Task: estimate the SCAN+rVV10 result for BiCa2F [P4/nmm, tetragonal].
Answer: mh* (harmonic average over directions) 0.328 mₑ

Q: What does DFT (PBEsol) give for AlGa2NP2 [I-4m2, tetragonal]?
A: The mh* (harmonic average over directions) is 0.257 mₑ, the Voigt–Reuss–Hill shear modulus is 56.04 GPa, the Young's modulus (Voigt–Reuss–Hill average) is 142.8 GPa, the single-crystal elastic constant C11 is 195.2 GPa and the single-crystal elastic constant C12 is 43.18 GPa.

Task: estimate the DFT (r2SCAN) result for Ge2HfO8Sn [Cmmm, orthorhombic].
Answer: mh* (harmonic average over directions) 1.561 mₑ

Q: What does DFT (PBEsol) give for Ag3As2Cs2Rb [R-3m, rhombohedral]?
A: The mh* (harmonic average over directions) is 0.950 mₑ, the Voigt–Reuss–Hill shear modulus is 6.40 GPa, the Young's modulus (Voigt–Reuss–Hill average) is 17.50 GPa, the single-crystal elastic constant C11 is 33.57 GPa, the single-crystal elastic constant C12 is 12.05 GPa and the single-crystal elastic constant C13 is 16.51 GPa.

Q: What does r²SCAN+D3(BJ) give for Ga4In2SeTe5 [Cm, monoclinic]?
A: The mh* (harmonic average over directions) is 0.373 mₑ.

Task: estimate the r²SCAN+D3(BJ) result for a two-dimensional (2D) nanosheet of AlInSe3 [R3m, rhombohedral] (1 ML).
Answer: mh* (harmonic average over directions) 0.464 mₑ

Task: estimate the MS0 result for Ca3O12SrZr4 [Pm, monoclinic] (remark: doubtful).
Answer: mh* (harmonic average over directions) 2.869 mₑ

Task: estimate the r²SCAN+rVV10 result for CdMgTe4Zn2 [P3m1, trigonal].
Answer: mh* (harmonic average over directions) 0.318 mₑ

Q: What does rVV10 give for diindium pentatelluride(II) [C2/c, monoclinic] (remark: doubtful)?
A: The mh* (harmonic average over directions) is 0.666 mₑ.

Q: What does DFT (r2SCAN) give for CuSScSe2Sr [Cmcm, orthorhombic]?
A: The mh* (harmonic average over directions) is 0.485 mₑ.

Task: estimate the DFT (LDA) result for I2OSZr [P-1, triclinic].
Answer: mh* (harmonic average over directions) 1.381 mₑ

Task: estimate the DFT (r2SCAN) result for ordered Hg0.5Zn0.5S [Pmn2_1, orthorhombic] (remark: doubtful).
Answer: mh* (harmonic average over directions) 0.310 mₑ

Q: What does BLYP+D3(BJ) give for RbLi2BiCl6 [R-3]?
A: The mh* (harmonic average over directions) is 3.081 mₑ.

Task: estimate the BEEF-vdW result for Ca2I6Mn [R-3, rhombohedral] (remark: doubtful).
Answer: mh* (harmonic average over directions) 3.061 mₑ

Q: What does DFT (PBEsol) give for HgMg3STe4Zn [Cm, monoclinic] (remark: doubtful: the gap is so narrow that the bands may be inverted)?
A: The mh* (harmonic average over directions) is 0.198 mₑ.

Q: What does rev-vdW-DF2 give for CdI3Li [C2/m, monoclinic]?
A: The mh* (harmonic average over directions) is 0.722 mₑ.